First-principles data

Calculations on Mg on the shared Ga/In sublattice at the interface of TiN(001) with In$_{0.5}$Ga$_{0.5}$As(001) (1.44×10¹⁴/cm²) with hybrid DFT (HSE06) (remark: an idealized interface; the same calculation in r2SCAN failed its lab check on Si and Ge) yield an energy difference ΔE (Ga site in the bulk-like region of In$_{0.5}$Ga$_{0.5}$As minus main interfacial site) of 0.59 eV, a site energy w.r.t. the main interface site (substituting for Ga, 4th In$_{0.5}$Ga$_{0.5}$As atomic layer) of 0.00 eV and an energy change on moving the impurity from the main interface site to the Ga site in the second atomic layer of In$_{0.5}$Ga$_{0.5}$As of 0.07 eV.
With r2SCAN+rVV10 with HSE06 band edges, we obtain for the rock-salt LiI(100)/hexagonal InGaO$_3$(11-20) heterojunction a ΔE$_v$ (LiI relative to InGaO$_3$) of 1.34 eV and a ΔE$_c$ (LiI relative to InGaO$_3$) of 3.01 eV.
Calculations on Zn$_{0.5625}$Mg$_{0.4375}$S$_{0.6875}$Te$_{0.3125}$/Hg$_{0.5}$Mg$_{0.5}$S grown on GaAs(110) with HSE06 + spin-orbit coupling yield a ΔE$_c$ (Hg$_{0.5}$Mg$_{0.5}$S relative to Zn$_{0.5625}$Mg$_{0.4375}$S$_{0.6875}$Te$_{0.3125}$) of -0.978 eV, a ΔE$_v$ (Zn$_{0.5625}$Mg$_{0.4375}$S$_{0.6875}$Te$_{0.3125}$ relative to Hg$_{0.5}$Mg$_{0.5}$S) of 0.634 eV, a calculated energy gap of Zn$_{0.5625}$Mg$_{0.4375}$S$_{0.6875}$Te$_{0.3125}$ of 2.351 eV and a calculated energy gap of Hg$_{0.5}$Mg$_{0.5}$S of 2.008 eV.
With hybrid DFT (HSE06), we obtain for the O-on-As substitutional defect at the interface of Al$_{0.25}$Ga$_{0.75}$As on (001)-oriented GaAs (1.56×10¹⁴/cm²) an energy difference ΔE (As site in the bulk-like region of GaAs minus main interfacial site) of 0.53 eV, an energy difference ΔE for As-site substitution in the first Al$_{0.25}$Ga$_{0.75}$As atomic layer, measured from the main interface site of 0.00 eV and an energy difference ΔE (As site in the bulk-like region of Al$_{0.25}$Ga$_{0.75}$As minus main interfacial site) of 0.01 eV.
With r2SCAN+rVV10, we obtain for TaN(10-10) [P-6m2] on top of tetragonal Sr$_2$TiO$_4$(001) (remark: this method failed a lab check: work of separation) a W$_{sep}$ of 0.60 J/m².
With DFT (r2SCAN), we obtain for S-for-As substitution at the Ag/GaAs interface, Ag(110) on GaAs(110) (0.73×10¹⁴/cm²) (remark: an idealized interface; this method failed its lab check on Si and Ge) an electron barrier change due to interface doping, Φ$_{Bn}$(doped) − Φ$_{Bn}$(clean) of -0.03 eV.
Calculations on hexagonal BeO(11-20) on top of fcc Ag(100) with r2SCAN+rVV10 (remark: this method missed its lab check) yield a film-normal component of the film material's bulk static dielectric tensor of 6.71 and a clamped-ion bulk permittivity of the film material in the film thickness direction of 2.95.
With HSE06 + spin-orbit coupling, we obtain for In$_{0.0625}$Al$_{0.125}$Ga$_{0.8125}$N/In$_{0.125}$Al$_{0.5}$Ga$_{0.375}$N grown on GaN(0001) a ΔE$_c$ (In$_{0.125}$Al$_{0.5}$Ga$_{0.375}$N relative to In$_{0.0625}$Al$_{0.125}$Ga$_{0.8125}$N) of 0.218 eV, a calculated energy gap of In$_{0.0625}$Al$_{0.125}$Ga$_{0.8125}$N of 3.163 eV and a calculated energy gap of In$_{0.125}$Al$_{0.5}$Ga$_{0.375}$N of 3.509 eV.
Calculations on the hexagonal MoSe$_2$(0001)/zinc-blende BeTe(110) heterojunction with r2SCAN+rVV10 with HSE06 band edges yield a ΔE$_v$ (MoSe$_2$ relative to BeTe) of 0.16 eV and a ΔE$_c$ (MoSe$_2$ relative to BeTe) of -0.82 eV.
Calculations on P4/mbm YB4(100) on I-42d AgInS2(101) with r2SCAN+rVV10 (remark: this method failed a lab check: work of separation) yield a W$_{sep}$ of 1.98 J/m².
Calculations on cubic YSb(100) on a tetragonal PrOI(001) substrate with r2SCAN+rVV10 with HSE06 band edges (remark: this method failed a lab check: a barrier's change between two metals on one substrate; 4f levels left out) yield a Schottky barrier height for electrons of 1.28 eV and a Schottky barrier height for holes of 3.05 eV.
Calculations on YGe on diamond(110) with r2SCAN with HSE06 band edges (remark: this method failed its lab check) yield a Schottky barrier height for electrons of 4.36 eV and a Schottky barrier height for holes of 0.94 eV.
Calculations on the Pd$_3$B–BP(001) interface with DFT (r2SCAN) yield an interfacial energy of 0.58 J/m².
Calculations on cubic FeSi(100) on top of tetragonal FeGa$_3$(001) with r2SCAN+rVV10 yield a W$_{sep}$ of 3.14 J/m², a smallest cross-interface atomic separation of 2.25 angstrom and an interfacial dipole shift of 0.58 eV.
With r2SCAN with hybrid band edges, we obtain for an a-Mg$_{0.9}$Sr$_{0.1}$O$_{0.73}$N$_{0.18}$ gate dielectric on GaN (remark: a learned potential made the glass) a ΔE$_v$ (GaN relative to Mg$_{0.9}$Sr$_{0.1}$O$_{0.73}$N$_{0.18}$) of -0.075 eV.
Calculations on orthorhombic MgTe$_2$O$_5$(010) on top of monoclinic SrGeO$_3$(11-1) with r2SCAN+rVV10 yield a W$_{sep}$ of 0.91 J/m², a smallest cross-interface atomic separation of 1.95 angstrom and an interfacial dipole shift of -0.11 eV.
Calculations on the tetragonal SnO$_2$(101)/orthorhombic Li$_2$PdO$_2$(001) heterojunction with r2SCAN+rVV10 with HSE06 band edges yield a ΔE$_v$ (SnO$_2$ relative to Li$_2$PdO$_2$) of -1.20 eV and a ΔE$_c$ (SnO$_2$ relative to Li$_2$PdO$_2$) of -1.59 eV.
With HSE06 + spin-orbit coupling, we obtain for Al$_{0.5625}$Ga$_{0.4375}$As$_{0.875}$Sb$_{0.125}$/AlAs grown on GaAs(001) a ΔE$_c$ (AlAs relative to Al$_{0.5625}$Ga$_{0.4375}$As$_{0.875}$Sb$_{0.125}$) of -0.208 eV, a ΔE$_v$ (Al$_{0.5625}$Ga$_{0.4375}$As$_{0.875}$Sb$_{0.125}$ relative to AlAs) of 0.519 eV, a calculated energy gap of Al$_{0.5625}$Ga$_{0.4375}$As$_{0.875}$Sb$_{0.125}$ of 1.660 eV and a calculated energy gap of AlAs of 1.971 eV.
Calculations on rhombohedral RbHoS$_2$(10-14) on top of monoclinic Ta$_2$O$_5$(100) with r2SCAN+rVV10 yield a W$_{sep}$ of 0.69 J/m², a smallest cross-interface atomic separation of 2.35 angstrom and an interfacial dipole shift of -1.01 eV.
Calculations on monolayer SnSe2 on TiTe2 with r2SCAN+rVV10 yield an unrelaxed work of adhesion of 0.301 J/m², an equilibrium interlayer distance d$_{eq}$ of 3.264 angstrom, a work function Φ of the contact of 5.032 eV and a vacuum level with the sheet relative to that without it of 0.261 eV.
With DFT (r2SCAN), we obtain for W$_3$Sc/a-SiO$_2$ (remark: a learned potential made the glass) an effective gate work function φ$_m$,eff of 3.495 eV, a Φ$_m$ of the separated electrode of 2.983 eV and an unrelaxed W$_{sep}$ of 2.606 J/m².
With r2SCAN+rVV10 with HSE06 band edges, we obtain for ML Bi$_2$Se$_3$ on a Ti(10-10) electrode (remark: the sheet didn't stay whole; this method failed a lab check: a barrier's change between two contacts, against spectra) a Schottky barrier height for holes of 1.26 eV.
Calculations on a Ni(001) coating on MgO(001) with r2SCAN+rVV10 with HSE06 band edges yield a Schottky barrier height for electrons of 3.33 eV.
With r2SCAN with hybrid band edges, we obtain for an a-Zr$_{0.6}$Ti$_{0.4}$O$_2$ gate dielectric on 4H-SiC (remark: a learned potential made the glass) a ΔE$_v$ (4H-SiC relative to Zr$_{0.6}$Ti$_{0.4}$O$_2$) of 2.018 eV.
With r2SCAN+rVV10 with HSE06 band edges, we obtain for Mo(110) on SrO-ended SrTiO3(001) (cubic perovskite structure) a Schottky barrier height for electrons of 0.13 eV.
With DFT (r2SCAN), we obtain for the In–Cd$_2$SeTe(001) interface an interfacial energy of 0.10 J/m².
With r2SCAN+rVV10, we obtain for monoclinic Pt$_5$Se$_4$(001) on top of rhombohedral BaTiO$_3$(11-20) (remark: this method failed a lab check: work of separation) a W$_{sep}$ of 0.61 J/m².
Calculations on ML PtSe$_2$ on a Cu$_3$Au(111) electrode with r2SCAN+rVV10 yield an unrelaxed work of adhesion of 0.926 J/m², an equilibrium interlayer distance d$_{eq}$ of 2.488 angstrom, a work function Φ of the contact of 5.199 eV and a vacuum level with the sheet relative to that without it of -0.361 eV.
Calculations on crystalline HfZr/a-ZrO$_2$, with 4.5 O/nm² at the interface with DFT (r2SCAN) (remark: a learned potential made the glass; this method failed its lab check) yield an effective gate work function φ$_m$,eff of 3.521 eV.
With r2SCAN+rVV10 with HSE06 band edges, we obtain for the rhombohedral IrF$_3$(10-14)/trigonal GeO$_2$(10-11) heterojunction a ΔE$_v$ (IrF$_3$ relative to GeO$_2$) of 1.21 eV and a ΔE$_c$ (IrF$_3$ relative to GeO$_2$) of -0.99 eV.
With DFT (r2SCAN), we obtain for crystalline Ta3ZrN4 on amorphous ZrO2 with 4.5 O/nm² between them (remark: a learned potential made the glass; this method failed its lab check) an effective gate work function φ$_m$,eff of 4.314 eV.
Calculations on Si/Si$_{0.65625}$Ge$_{0.34375}$ grown on Si(110) with HSE06 + spin-orbit coupling yield a ΔE$_c$ (Si$_{0.65625}$Ge$_{0.34375}$ relative to Si) of 0.084 eV, a ΔE$_v$ (Si relative to Si$_{0.65625}$Ge$_{0.34375}$) of -0.376 eV, a calculated energy gap of Si of 1.123 eV and a calculated energy gap of Si$_{0.65625}$Ge$_{0.34375}$ of 0.831 eV.